Calculated properties

Within r2SCAN+rVV10, hydroxylated rutile SnO2(110), with 4.7 terminal OH and 4.7 bridging OH per nm², after adsorbing 3.1 HCl per nm² (1.29 nm² cell) (remark: sensitive to the slab's thickness) is found to have a mean net atomic charge (Bader) of added Cl with 1 Sn neighbors of -0.62 e and a d(Cl-Sn), mean for added Cl bonded to 1 Sn of 2.419 Å. Within r2SCAN meta-GGA, an O atom (bonded to 1 In, 1 Ga and 1 Zn; to 1 In, 2 Ga and 1 Zn without the defect; 3.15 Å from the defect) at an O vacancy holding one H (charge -1; as H on metal; the missing O was bonded to 1 In, 1 Ga and 1 Zn; nearest metals Zn at 1.5 Å, Ga at 1.6 Å, In at 2.4 Å, Ga at 3.1 Å and Zn at 3.3 Å) in amorphous In-Ga-Zn-O (In:Ga:Zn = 1:3:2) (remark: not checked against measurements; a learned potential made the glass; the structure isn't a minimum in HSE06; metals trap two of the electrons, and in HSE06 such forms are almost never as stable as charge +1; without the cell's charged background, about 0.2 eV higher per unit of positive charge; with the core hole its sign may differ) is found to have an initial-state ΔBE(O 1s) vs. the O mean in the defect-free film of 0.18 eV and an initial-state O 1s core-level binding energy shift relative to the same atom in the defect-free structure of 0.09 eV. Within PBEsol + non-self-consistent spin-orbit coupling on rescaled r2SCAN geometries, a freestanding 0.64 nm (001) film of orthorhombic RhSi (rhodium monosilicide) (Pnma, #62) (8-atomic-layer slab, both surfaces Si-terminated, unrelaxed spacing of 0.93 Å to the subsurface Rh layer, T = 300 K, transport along [010]) (remark: not checked against measurements) is found to have a conductance per unit width in the ballistic limit (Fermi energy shifted by -0.2 eV) of 6.20 G₀/nm, a conductance per unit width in the ballistic limit (Fermi energy shifted by -0.1 eV) of 6.03 G₀/nm, a conductance per unit width in the ballistic limit (Fermi energy shifted by +0.1 eV) of 3.91 G₀/nm and a conductance per unit width in the ballistic limit (Fermi energy shifted by +0.2 eV) of 5.18 G₀/nm. Within BEEF-vdW + harmonic transition-state theory on rescaled rev-vdW-DF2 geometries and vibrations, inward diffusion of B at the Al-terminated θ-CuAl2(001) surface (1.4 B atoms/nm², from its most stable site up to 2.15 Å deep to that 2.15 to 4.3 Å deep) (remark: not checked against measurements) is found to have a log₁₀ k (T = 200 °C, k in s⁻¹) of 9.5, a log₁₀ k (T = 300 °C, k in s⁻¹) of 10.2 and a log₁₀ k (T = 400 °C, k in s⁻¹) of 10.6. An O atom (bonded to 1 Ga and 2 Zn at 1.84 to 1.92 Å) in amorphous Ga-Zn oxide (Ga:Zn = 1:2) (defect-free, quenched sample 1) was studied in r2SCAN meta-GGA (remark: such values missed their lab check; a learned potential made the glass), where its ¹⁷O quadrupole coupling C_Q (eQV_zz/h) equals 3.68 MHz and its electric field gradient asymmetry parameter equals 0.72. The reaction OH* + MeSH → SMe* + H2O (MeSH = methanethiol) on non-crystalline SiO2 with 4.1 surface OH groups per square nanometer (1.45 nm² slab cell, gas phase at 10 Pa) was studied in transition-state theory on ωB97M-V//r2SCAN+rVV10 (remark: not checked against measurements; one patch of a glass that a learned potential made; the reference surface relaxed to a lower form; the slab has a lower form), where its activation energy from the local Arrhenius slope for gaseous product desorption at 250 °C equals 0.30 eV and its log10[k_des(product) (s⁻¹)] at 250 °C equals 12.2. Within r2SCAN meta-GGA, Cu on Ge's site in diamond-cubic Ge (Fd-3m) (at the measured lattice, charge -3, atom: Cu with 4 Ge at 2.28 Å, part of the defect) is found to have a net Bader charge on Cu in the ground state of -0.15 e. a single N-for-Si substitution 0.5 Å deep in the Si/Ti-terminated C54-TiSi2(131) slab (lattice constants ordered a < b < c) was studied in BEEF-vdW on rescaled rev-vdW-DF2 geometries (remark: the same calculation in rev-vdW-DF2 missed its lab check on pure metals; metastable, as a structure with a displaced host atom lies lower), where its reaction energy of N-for-Si substitution by NH3 gas, with 3/2 H2(g) and solid Si as by-products equals 1.16 eV and its impurity segregation energy, E(this site) − E(same site type 4.6 Å deep) equals -1.66 eV. the reaction MoCl2* + H* → MoCl* + HCl* on Si-terminated Mo5Si3(110) was studied in RPBE//rev-vdW-DF2 (remark: only an estimate, as no saddle converged), where its reaction barrier referenced to the separately adsorbed reactants equals 1.56 eV. The etch step (*N)2SiF2 + HF(g) + H2O(g) → (*N)SiF3 + *NH + H2O(g) (HF breaking the Si-N back bond, with H2O as the proton's relay; once the site has reacted with 1 HF) on F/NH-terminated a-Si3N4 (4.3 F/nm², 4.3 NH/nm²) (Si center, neighbors before reaction F (1.58 Å), F (1.58 Å), N (1.72 Å) and N (1.74 Å), scission of the 1.72 Å bond, 1.16 nm² cell) was studied in r2SCAN+rVV10 (remark: one patch of a glass that a learned potential made; one site of one small amorphous model; the saddle covers only part of the step; the surface is metastable, as it has a lower form), where its zero-point vibrational energy (ZPVE) correction to the barrier height from the adsorbed state equals -0.07 eV and its zero-point energy correction to the TS energy with respect to the isolated reactants equals 0.10 eV. Within harmonic transition-state theory on r2SCAN+rVV10//rev-vdW-DF2, Rh(CH3C(CH2)CH3)(CO)2* → Rh(CO)2* + CH3C(CH2)CH3* on the Al/Rh-terminated RhAl(110) surface (remark: the same calculation in rev-vdW-DF2 missed its lab check on barriers) is found to have a log10 k_fwd (s⁻¹) at 200 °C of 7.2, a log10 k_fwd (s⁻¹) at 300 °C of 8.4, a log10 k_fwd (s⁻¹) at 400 °C of 9.3 and a log10 k_b (s⁻¹ per site, unit coverages) at 300 °C of 9.2. Within harmonic transition-state theory on optB88-vdW//rev-vdW-DF2, the reaction Mo((CH3)3CN)2Cl2* → Mo(CH3C(CH2)(CH3)N)((CH3)3CN)Cl2* + H* on Mo(110) precovered with 6.8 N per nm² (1.75 nm² surface supercell) (remark: the same calculation in rev-vdW-DF2 missed its lab check on clean surfaces' barriers; the surface itself rearranges; the layer rearranges into a higher form than its reference, and a lower one may exist) is found to have a log10 k_b (s⁻¹ per site, unit coverages) at 300 °C of 1.4 and a log10 γ (reaction probability per gas-phase collision with the surface, no blocking by the layer, 300 °C) of 0.0. Strontium at the aluminum position in AlAs (aluminium arsenide) was studied in HSE06 hybrid DFT (remark: not checked against measurements), where its (0/-) defect level above the top of the valence band equals 0.80 eV and its (0/-) defect level below the bottom of the conduction band equals 1.29 eV. Within rev-vdW-DF2//r2SCAN+rVV10, the etch step *PtF3 + *F → PtF4(g) (the Pt is an adatom, and takes F from the terrace) on Pt(111) with a terrace F density of 0.9 per nm² (surface unit cell of 1.07 nm²) (remark: not checked against measurements; its electronic state is in doubt; the open-shell product is less sure) is found to have a reaction energy to the separated products of 2.56 eV and an energy change on desorption of the gaseous product of 2.62 eV. Within CCSD(T)//ωB97X-D3(BJ), the gas-phase reaction RuO4 + Si(OH)(NH2)3 → RuO3(OSi(NH2)3)(OH) (second reactant: a molecular model of a silanol on nitride; surface modeled: silicon nitride) (remark: not checked against measurements; its basis overbinds saddles with such heavy atoms, so the barrier is probably too low) is found to have an enthalpic barrier at 298 K from infinitely separated reactants along the singlet reaction path of 106.4 kJ mol⁻¹. the precursor complex for the gas-phase RhCl(CO)2 + SiCl2 → Rh(SiCl3)(CO)2 insertion (S = 0) was studied in ωB97M-V//ωB97X-D3(BJ) (remark: not checked against measurements), where its relative enthalpy at 298 K (vs. separated reactants) equals -143.4 kJ mol⁻¹. Interstitial Cu in bixbyite In2O3 (Ia-3) was studied in HSE06 hybrid DFT (remark: a lower state may be missing; less sure for a partly filled d or f shell; a charge may not be stable; the carriers may be the host's own; the host's gap may be too narrow; this method missed its lab check), where its (3+/2+) defect level above the top of the valence band equals 0.00 eV and its (3+/2+) defect level below the bottom of the conduction band equals 2.60 eV. Within r2SCAN meta-GGA, an O atom (bonded to 1 In and 3 Zn; 3.45 Å from the defect) at an O vacancy holding one H (charge -1; as H on metal; the missing O was bonded to 1 In and 3 Zn; nearest metals Zn at 1.5 Å, Zn at 1.7 Å, Zn at 1.8 Å, Zn at 2.6 Å and Zn at 2.9 Å) in amorphous In-Zn oxide (In:Zn = 1:3) (remark: not checked against measurements; a learned potential made the glass; metals trap two of the electrons, and in HSE06 such forms are almost never as stable as charge +1; without the cell's charged background, about 0.2 eV higher per unit of positive charge; with the core hole its sign may differ) is found to have an initial-state ΔBE(O 1s) vs. the O mean in the defect-free film of 0.35 eV and an initial-state O 1s core-level binding energy shift relative to the same atom in the defect-free structure of 0.31 eV. Si on Al's site next to a vacancy of Al in wurtzite AlN (P63mc) (in its lowest form at each charge) was studied in r2SCAN meta-GGA (remark: not checked against measurements), where its lowest eigenvalue of the elastic dipole tensor in charge state 0 (positive for lattice expansion) equals -2.3 eV, its P_2 (q = 0), elastic dipole tensor eigenvalue with P_1 ≤ P_2 ≤ P_3 (positive for expansion) equals -1.7 eV and its P_1 in the 0 charge state (elastic dipole principal values ordered P_1 ≥ P_2 ≥ P_3, positive for dilatation of the crystal) equals 3.2 eV. Within HSE06 ΔSCF on r2SCAN+rVV10 geometries, a Co atom (bonded to 5 C and Co; one of 2 alike) of gaseous dicobalt hexacarbonyl tert-butylacetylene (CCTBA) (molecule in isolation) (remark: its calibration, in a metal, may not carry over; less sure for a transition metal in a compound) is found to have a Co 2p3/2 XPS binding energy on the vacuum scale with single-line experimental calibration of 786.63 eV. Ti(NMe2)4 adsorbed on Si(111), with one H on each top Si atom (non-dissociative adsorption, θ = 0.87 nm⁻²) was studied in r2SCAN+rVV10, where its distortion energy of the surface on adsorption equals 0.02 eV, its deformation energy of the adsorbate equals 0.06 eV, its ΔE_int of the deformed adsorbate and slab equals -0.59 eV and its E_ads,nl (nonlocal dispersion part of the adsorption energy) equals -0.50 eV. Within HSE06 on r2SCAN geometries, an O atom (bonded to 2 In and 2 Zn; 3.12 Å from the defect) at interstitial H (charge -1; as a hydroxyl; nearest metals In at 2.5 Å, Zn at 2.6 Å, In at 2.8 Å, Zn at 2.8 Å and Zn at 2.8 Å) in amorphous InGaZnO4 of low density (4.75 g/cm³) (remark: such values missed their lab check; a learned potential made the glass; metals trap two of the electrons, and in HSE06 such forms are almost never as stable as charge +1; includes a lasting rearrangement of the glass) is found to have a ¹⁷O quadrupole coupling C_Q (eQV_zz/h) of 2.65 MHz. Within r2SCAN meta-GGA, an O atom (bonded to 4 In; 4.00 Å from the defect) at an O vacancy holding two H (charge 0; as two H on metals; the missing O was bonded to 4 In; nearest metals In at 2.1 Å, In at 2.2 Å, In at 2.7 Å, In at 3.0 Å and In at 3.5 Å) in amorphous ternary oxide containing indium and zinc in a mole ratio of 2 to 1 (remark: such values missed their lab check; a learned potential made the glass; the structure isn't a minimum in HSE06) is found to have a ¹⁷O quadrupole coupling C_Q (eQV_zz/h) of 1.90 MHz and an electric field gradient asymmetry parameter of 0.75. Within r2SCAN meta-GGA, cubic rocksalt (B1) AlN with 16.7% yttrium substitution on the cation sublattice (zero stress, one Al40Y8N48 special quasirandom structure (SQS)) (remark: the same calculation in r2SCAN+rVV10 missed its lab check) is found to have an energy relative to the wurtzite phase of 406.0 meV per formula unit.